First-principles data

HSE06 run on Ra₂BiSbO₆ in No. 225 finished: enthalpy of formation = -1.97 eV/atom
r2SCAN+rVV10 run on YBr₄O(ClO₂) in No. 2 finished: enthalpy of formation = -0.96 eV/atom
r2SCAN run on SrNi9P5 in P63/mmc finished: enthalpy of formation = -0.70 eV/atom
r2SCAN run on BaPb₂BrF₅ in No. 129 finished: enthalpy of formation = -2.90 eV/atom